non-crystalline In-Zn oxide of metal composition In:Zn = 5:1, O atom (neighbours Zn at 1.95 Å (which has 4 O), In at 2.06 Å (5 O), In at 2.13 Å (6 O)), pristine, quenched model 2, 1 eV broadening, energies calibrated against the measured ZnO peak
functional: LAK with a full core hole on r²SCAN geometries
remark: not checked against measurements; a learned potential made the glass
peak cross-section of the O K-edge absorption (1st of 3 peaks): 0.75 Mb
peak cross-section of the O K-edge absorption (2nd of 3 peaks): 0.69 Mb
peak cross-section of the O K-edge absorption (3rd of 3 peaks): 0.74 Mb

non-crystalline Ga-Zn oxide of metal composition Ga:Zn = 1:5, O atom (of a hydroxyl; neighbours Zn at 2.01 Å (which has 4 O), Zn at 2.09 Å (4 O), Zn at 2.18 Å (4 O); H at 0.969 Å; 0.97 Å from the defect) at interstitial H (charge +1; as a hydroxyl; nearest metals Zn at 2.6 Å, Zn at 2.7 Å, Zn at 2.8 Å, Zn at 3.0 Å and Zn at 3.0 Å), broadened by 1 eV, energy scale aligned to the experimental peak of ZnO
functional: r²SCAN with half a core hole
remark: not checked against measurements; a learned potential made the glass; includes a lasting rearrangement of the glass
peak cross-section of the O K-edge absorption (1st of 2 peaks): 1.44 Mb
peak cross-section of the O K-edge absorption (2nd of 2 peaks): 0.53 Mb

amorphous In-Ga-Zn oxide (In:Ga:Zn = 1:3:6), O atom (neighbours Zn at 1.84 Å (which has 4 O), Zn at 1.87 Å (5 O), Zn at 1.93 Å (5 O)), defect-free, quenched sample 8, 1 eV broadening, energy scale calibrated to ZnO's measured peak
functional: r²SCAN with a full core hole
remark: not checked against measurements; a learned potential made the glass
peak cross-section of the O K-edge absorption (1st of 3 peaks): 1.03 Mb
peak cross-section of the O K-edge absorption (2nd of 3 peaks): 0.53 Mb
peak cross-section of the O K-edge absorption (3rd of 3 peaks): 0.50 Mb

amorphous Ga$_2$O$_3$ (a-Ga$_2$O$_3$), O atom (neighbours Ga at 1.79 Å (which has 4 O), Ga at 1.87 Å (5 O), Ga at 1.99 Å (6 O)), pristine, quenched model 6, 1 eV broadening, energies calibrated against the measured ZnO peak
functional: LAK with a full core hole on r²SCAN geometries
remark: not checked against measurements; a learned potential made the glass
peak cross-section of the O K-edge absorption (1st of 2 peaks): 1.12 Mb
peak cross-section of the O K-edge absorption (2nd of 2 peaks): 0.81 Mb